DFT-r2SCAN gives Pd2Co2Ni2Si3 [Amm2] (remark: doubtful: a missing or small moment may come from starting with too little spin, or none) a formation energy of -0.43 eV/atom.
rev-vdW-DF2 predicts that Bi₂RhCa [P4/nmm] (remark: doubtful: it includes the strain energy of another functional's geometry) has a formation energy of -0.32 eV/atom.
PET-OMat-S (machine-learned potential) predicts that Co₅Fe₂Ti [I4/mmm] has a formation energy of -0.11 eV/atom.
mBEEF predicts that a sheet of Ge4Se3Te [P21/m] (1 layer) (remark: doubtful: it includes the strain energy of another functional's geometry) has a formation energy of -0.05 eV/atom.
rMS-RPBEl predicts that Al₂La₂Ge [Cmcm] (remark: doubtful: it includes the strain energy of another functional's geometry) has a formation energy of -0.67 eV/atom.
DFT-HSE06 predicts that AlGaZn₂La [Imm2] (remark: doubtful: it includes the strain energy of another functional's geometry) has a formation energy of -0.54 eV/atom.
DFT-PBEsol predicts that Al₂Cu₇Co [Pm] has a formation energy of 0.00 eV/atom.
PET-OMat-S (machine-learned potential) gives Pd2AuZn [Fm-3m] a formation energy of -0.35 eV/atom.
DFT-r2SCAN predicts that Zr3PAs [Cmcm] has a formation energy of -1.11 eV/atom.
GAM gives BiBa₂As₅ [Cm] (remark: doubtful: it includes the strain energy of another functional's geometry) a formation energy of -0.39 eV/atom.
DFT (LDA) predicts that CaPdP [Pmc21] (remark: doubtful: it includes the strain energy of another functional's geometry) has a formation energy of -1.08 eV/atom.
DFT-PBEsol predicts that PtCaSi [Pnma] has a formation energy of -0.98 eV/atom.
DFT-HSE06 predicts that Ga₂RhSc₃ [P4/mmm] (remark: doubtful: it includes the strain energy of another functional's geometry) has a formation energy of -0.85 eV/atom.
DFT-HSE06 predicts that Ni₂Mn₂Pd₂CoFe [P2/m] (remark: doubtful: it includes the strain energy of another functional's geometry) has a formation energy of 0.01 eV/atom.
vdW-DF-cx predicts that PdRhSc₂ [P4/mmm] (remark: doubtful: it includes the strain energy of another functional's geometry) has a formation energy of -0.98 eV/atom.
r2SCAN+rVV10 gives Mo4Se3Te5 [Cm] a formation energy of -0.45 eV/atom.